compound & space group & system & theory & volume [Å³ per atom] \\
\hline
Fe$_3$GaC & #221 & no spin & GGA-PBEsol & 10.1 \\
MgPbSe$_2$ & #166 & - & GGA-PBE & 25.3 \\
AlB$_5$As$_6$ & #38 & - & PBE+D3(BJ) & 18.6 \\
MoSeS & C2/m & +1% biaxial strain in the (100) plane & PBE+D3(BJ) & 18.9 \\
InGa$_3$N$_3$As & #156 & - & PET-OMat-S (machine-learned potential) & 15.4 \\
TaRu$_3$ & #221 & - & MACE-MPA-0 (machine-learned potential) & 15.0 \\
Al$_2$NP & #156 & +1% biaxial strain in the (0001) plane & r²SCAN & 15.2 \\
Ga$_2$GeSiO$_7$ & #8 & - & MACE-MPA-0 (machine-learned potential) & 11.4 \\
Ti$_6$CN$_5$ & #12 & +2% biaxial strain in the (100) plane & r²SCAN & 9.9 \\
CdMnSeTe & R3m & spins ferromagnetic & GGA-PBEsol & 29.0 \\
SrSnZr$_2$O$_6$ & #123 & - & GGA-PBEsol & 14.1 \\
Ga$_5$P$_2$As$_2$Sb & #119 & +2.4% biaxial strain in the (001) plane & GGA-PBEsol & 23.2 \\
In2GaSb3 & P3m1 & - & MACE-MPA-0 (machine-learned potential) & 34.0 \\
CoSnO3 & R-3 & - & rigid-ion Morse (force field) & 11.5 \\
Fe$_2$Co$_3$Ni$_3$ & #99 & +3% biaxial strain in the (110) plane & MACE-MPA-0 (machine-learned potential) & 11.7 \\
SrMgO$_2$ & #166 & at 4 GPa & r²SCAN & 12.6 \\